Simulation summary

Calculations on MgHg3S2SeTe in Cm, monoclinic with PBEsol+D3(BJ) (remark: doubtful: it relaxed to a cell whose proportions differ from the given one's by over 8%) yield a hole mass (harmonic mean over directions) of 0.122 m_e and an energy of mixing from Hg4S2SeTe and Mg4S2SeTe in the Cm structure of -0.204 meV/atom.
With HSE06, we obtain for spinel Fe2PbO4 (remark: not the ground state) a lowest optical phonon at the zone centre (negative if imaginary) of 96.93 cm⁻¹.
With PBEsol, we obtain for Hf2ScMn3Ge3 in Amm2, orthorhombic an energy of mixing from ScMnGe and HfMnGe in the P-62m structure of -5.596 meV/atom, a Poisson's ratio (Hill average) of 0.220, a longitudinal speed of sound in a polycrystal of 4.843 km/s, a transverse speed of sound in a polycrystal of 2.902 km/s and an elastic Debye temperature of 383.3 K.
With PET-OMat-S (machine-learned potential), we obtain for Pd5AgSe in P4/mmm a volume of 16.6 Å³ per atom.